wolfram in Im-3m, vacancy-trapped helium, He next to 14 W by r²SCAN -> nearest He–W separation 2.75 Å, d(He–V_W) with the vacancy at the nearest ideal W site 0.00 Å